formula	case	method	remark	result
amorphous Si3N4 with 4.3 NH2 and 4.3 NH per nm²	RuO4 adsorbed on a full inhibitor layer of 2,2,6,6-tetramethyl-3,5-heptanedione (enol) (bound by Hthd + NH2* → C11H19O2* + NH3; 1.7 per nm²), 1.16 nm² cell	transition-state theory on r²SCAN+rVV10	not checked against measurements; its electronic state is in doubt; one patch of a glass that a learned potential made; the slab has a lower form; with estimated vibrations	Arrhenius activation energy for molecular desorption (250 °C) 0.43 eV; log10 of the prefactor of molecular desorption in s⁻¹ at 250 °C 15.4; log10 of the molecular desorption rate constant in s⁻¹ at 150 °C 10.2; log10 of the molecular desorption rate constant in s⁻¹ at 250 °C 11.2; log10 of the molecular desorption rate constant in s⁻¹ at 350 °C 11.9
bare cobalt(0001)	MoO2Cl2 adsorbed on a full inhibitor layer of acetylacetone (enol) (bound by Hacac → C5H7O2* + ½ H2; 2.7 per nm²), 1.47 nm² cell	transition-state theory on r²SCAN+rVV10	not checked against measurements; the adsorbed precursor is ionized, so this holds only at about one per cell; with estimated vibrations	Arrhenius activation energy for molecular desorption (400 °C) 0.59 eV; log10 of the prefactor of molecular desorption in s⁻¹ at 400 °C 16.4; log10 of the molecular desorption rate constant in s⁻¹ at 250 °C 10.8; log10 of the molecular desorption rate constant in s⁻¹ at 400 °C 12.1; log10 of the molecular desorption rate constant in s⁻¹ at 550 °C 12.8
bare Ru(0001)	bis(ethylcyclopentadienyl)ruthenium adsorbed on a full inhibitor layer of methanethiol (bound by MeSH → CH3S* + ½ H2; 6.3 per nm²), 1.57 nm² cell	transition-state theory on r²SCAN+rVV10	not checked against measurements; with estimated vibrations	Arrhenius activation energy for molecular desorption (250 °C) 0.57 eV; log10 of the prefactor of molecular desorption in s⁻¹ at 250 °C 18.2; log10 of the molecular desorption rate constant in s⁻¹ at 150 °C 11.5; log10 of the molecular desorption rate constant in s⁻¹ at 250 °C 12.8
a-SiO₂ slab with 4.1 surface OH per nm²	MoO2Cl2 adsorbed on a full inhibitor layer of butylphosphonic acid (bound by BuPO3H2 + OH* → PC4H10O3* + H2O; 3.4 per nm²), 1.45 nm² cell	transition-state theory on rev-vdW-DF2//r²SCAN+rVV10	not checked against measurements; one patch of a glass that a learned potential made; the slab has a lower form; with estimated vibrations	Arrhenius activation energy for molecular desorption (400 °C) 0.58 eV; log10 of the molecular desorption rate constant in s⁻¹ at 250 °C 11.7; log10 of the molecular desorption rate constant in s⁻¹ at 400 °C 12.9
bare tungsten(110)	(cyclopentadienyl)tris(dimethylamido)hafnium adsorbed on a full inhibitor layer of N,N-dimethylaniline (bound by PhNMe2 → C8H10N* + ½ H2; 2.0 per nm²), 1.48 nm² cell	transition-state theory on r²SCAN+rVV10	not checked against measurements; with estimated vibrations	Arrhenius activation energy for molecular desorption (250 °C) 0.82 eV; log10 of the prefactor of molecular desorption in s⁻¹ at 250 °C 19.1; log10 of the molecular desorption rate constant in s⁻¹ at 150 °C 9.3; log10 of the molecular desorption rate constant in s⁻¹ at 250 °C 11.2; log10 of the molecular desorption rate constant in s⁻¹ at 350 °C 12.4
TiN (100), bare	RuO4 adsorbed on a full inhibitor layer of benzotriazole (bound by benzotriazole → C6H4N3* + ½ H2; 5.0 per nm²), less one molecule per cell,, 1.78 nm² cell	transition-state theory on rev-vdW-DF2//r²SCAN+rVV10	not checked against measurements; it binds more strongly between the inhibitors; the adsorbed precursor is ionized, so this holds only at about one per cell; with estimated vibrations	Arrhenius activation energy for molecular desorption (250 °C) 0.41 eV; log10 of the molecular desorption rate constant in s⁻¹ at 150 °C 10.5; log10 of the molecular desorption rate constant in s⁻¹ at 250 °C 11.4; log10 of the molecular desorption rate constant in s⁻¹ at 350 °C 12.0
a-HfO₂ slab with 6.7 surface OH per nm²	bis(ethylcyclopentadienyl)ruthenium adsorbed on a full inhibitor layer of butanethiol (bound by BuSH + OH* → C4H9S* + H2O; 3.3 per nm²), less one molecule per cell,, 1.19 nm² cell	transition-state theory on optB88-vdW//r²SCAN+rVV10	not checked against measurements; one patch of a glass that a learned potential made; with estimated vibrations	Arrhenius activation energy for molecular desorption (250 °C) 1.23 eV; log10 of the molecular desorption rate constant in s⁻¹ at 150 °C 3.6; log10 of the molecular desorption rate constant in s⁻¹ at 250 °C 6.4; log10 of the molecular desorption rate constant in s⁻¹ at 350 °C 8.3
a-Ta₂O₅ slab with 4.7 surface OH per nm²	MoCl5 adsorbed on a full inhibitor layer of bis(dimethylamino)dimethylsilane (bound by SiMe2(NMe2)2 + H* → SiC4H12N* + C2H7N; 3.1 per nm²), less one molecule per cell,, 1.27 nm² cell	transition-state theory on rev-vdW-DF2//r²SCAN+rVV10	not checked against measurements; one patch of a glass that a learned potential made; the adsorbed precursor is ionized, so this holds only at about one per cell; the slab has a lower form; with estimated vibrations	Arrhenius activation energy for molecular desorption (400 °C) 0.70 eV; log10 of the molecular desorption rate constant in s⁻¹ at 250 °C 9.7; log10 of the molecular desorption rate constant in s⁻¹ at 400 °C 11.3; log10 of the molecular desorption rate constant in s⁻¹ at 550 °C 12.2
bare molybdenum(110)	Mo(C6H6)2 adsorbed on a full inhibitor layer of acetic acid (bound by AcOH → C2H3O* + O* + ½ H2; 3.9 per nm²), 1.54 nm² cell	transition-state theory on rev-vdW-DF2//r²SCAN+rVV10	not checked against measurements; a structure isn't fully relaxed; with estimated vibrations	Arrhenius activation energy for molecular desorption (250 °C) 0.94 eV; log10 of the molecular desorption rate constant in s⁻¹ at 150 °C 5.2; log10 of the molecular desorption rate constant in s⁻¹ at 250 °C 7.3; log10 of the molecular desorption rate constant in s⁻¹ at 350 °C 8.8
a-Si₂N₂O surface with 1.7 NH₂ nm⁻², 3.4 OH nm⁻² and 3.4 NH nm⁻²	tetrakis(ethylmethylamido)hafnium adsorbed, 1.18 nm² cell	transition-state theory on r²SCAN+rVV10	not checked against measurements; crowded by its periodic images; one patch of a glass that a learned potential made; the slab has a lower form	Arrhenius activation energy for molecular desorption (250 °C) 1.25 eV; log10 of the prefactor of molecular desorption in s⁻¹ at 250 °C 22.4; log10 of the molecular desorption rate constant in s⁻¹ at 150 °C 7.5; log10 of the molecular desorption rate constant in s⁻¹ at 250 °C 10.4; log10 of the molecular desorption rate constant in s⁻¹ at 350 °C 12.3
a-Al₂O₃ slab with 7.2 surface OH per nm²	isopropoxodimethylaluminium adsorbed on a full inhibitor layer of acetylacetone (enol) (bound by Hacac + OH* → C5H7O2* + H2O; 3.6 per nm²), 1.11 nm² cell	transition-state theory on rev-vdW-DF2//r²SCAN+rVV10	not checked against measurements; one patch of a glass that a learned potential made; the slab has a lower form; with estimated vibrations	Arrhenius activation energy for molecular desorption (250 °C) 1.39 eV; log10 of the molecular desorption rate constant in s⁻¹ at 150 °C 4.9; log10 of the molecular desorption rate constant in s⁻¹ at 250 °C 8.1; log10 of the molecular desorption rate constant in s⁻¹ at 350 °C 10.2
amorphous TiO2 with 4.1 OH per nm²	tetraisopropoxohafnium adsorbed, 1.46 nm² cell	transition-state theory on r²SCAN+rVV10	not checked against measurements; one patch of a glass that a learned potential made	Arrhenius activation energy for molecular desorption (250 °C) 2.90 eV; log10 of the prefactor of molecular desorption in s⁻¹ at 250 °C 23.5; log10 of the molecular desorption rate constant in s⁻¹ at 150 °C -11.1; log10 of the molecular desorption rate constant in s⁻¹ at 250 °C -4.5; log10 of the molecular desorption rate constant in s⁻¹ at 350 °C 0.0; log10 of the molecular desorption rate constant in s⁻¹ at 450 °C 3.2
amorphous WO3 with 4.1 OH per nm² (a model of tungsten's native oxide)	3-hexyne adsorbed, 1.46 nm² cell	transition-state theory on HSE06-D3(BJ)//r²SCAN+rVV10	not checked against measurements; one patch of a glass that a learned potential made	Arrhenius activation energy for molecular desorption (250 °C) 0.72 eV; log10 of the molecular desorption rate constant in s⁻¹ at 150 °C 8.3; log10 of the molecular desorption rate constant in s⁻¹ at 250 °C 10.0; log10 of the molecular desorption rate constant in s⁻¹ at 350 °C 11.1; log10 of the molecular desorption rate constant in s⁻¹ at 450 °C 11.8